| formula | symmetry | theory | wavenumber of the lowest-lying optical phonon at the Brillouin zone centre (negative if imaginary) [cm-1] |
|---|---|---|---|
| tetragonal SnAl₂Te | I4̄2d | r²SCAN | 63.50 |